Compound	Symmetry	System	Method	Remark	E_vac − E_CBM [eV]
HgZn4STe4	R3m	(11-20) surface, 4.3 Å film	r2SCAN+rVV10	-	3.21
monoclinic PtSe2Br2	C2/m	ultrathin sheet, 2 layers	rVV10	-	5.35
rhombohedral KClF6	R-3	(11-20) face, 11.2 Å film	TASK	-	4.75
monoclinic SnSSe	P2/m	ultrathin sheet, 2 layers	TASK	-	4.88
orthorhombic Cu2SiS3	Imm2	(100) face, 10.9 Å film	HSE06	-	4.30
monoclinic Ba2Cu2O3	C2/m	(100) face, 19.4 Å film	SG4	-	1.61
orthorhombic Sn2Ge3SeTe4	Imm2	(100) face, 6.3 Å film	HSE06	-	4.46
GaAl4N5	I4/m	(110) surface, 4.6 Å film	PBEsol	-	3.76
Ag2HgSiSe3Te	Cm	(010) surface, 12.5 Å film	r2SCAN	-	4.70
Hf3Zr2S2Se8	Cm	sheet, 2 layers	r2SCAN+D3(BJ)	-	5.11
orthorhombic Nb2TiVO8	Imm2	(100) face, 10.0 Å film	r2SCAN	doubtful: a label or description may not fit the structure that was computed	4.74
SrMoO4	Cmcm	(100) surface, 11.4 Å film	HSE12	-	2.75
rhombohedral ScGeBiTe4	R3m	ultrathin sheet, 1 layer	LDA	doubtful	4.94
tetragonal TlCuS	P4/nmm	ultrathin sheet, 2 layers	HSEsol	-	2.53
CuPtF6	R-3	(10-10) surface, 7.2 Å film	r2SCAN+rVV10	-	8.33
NpI3	Cmcm	sheet, 2 layers	rVV10	-	4.57
monoclinic Mg2CdTe3	Cc	(010) face, 20.5 Å film	LDA	-	4.06
monoclinic SrTcO3	C2/m	(110) face, 10.4 Å film	r2SCAN	-	3.02
MgCdSTe	R3m	(11-20) surface, 10.8 Å film	N12	-	3.53
HBiSe2O6	Cc	sheet, 1 layer	SCAN+rVV10	doubtful	2.30
tetragonal ordered HgS0.5Te0.5	I-42d	(110) face, 8.8 Å film	r2SCAN	-	4.40
rhombohedral Pb4CdS3Se2	R3m	(11-20) face, 6.2 Å film	LDA	doubtful: the cell's symmetry or starting geometry may have kept it from a lower structure	4.33
monoclinic Sr2SnS3	C2/c	(001) face, 11.9 Å film	PBEsol	-	1.78
Ga5As2Sb3	I-4m2	(100) surface, 4.2 Å film	PBEsol	-	4.03